compound	symmetry	method	effective mass of electrons along the crystallographic b axis [mₑ]	me* along c [mₑ]	conduction-band effective mass along the bc-plane normal [mₑ]
SnSiSe₃	P2₁/c	r2SCAN+rVV10	0.51	0.73	3.5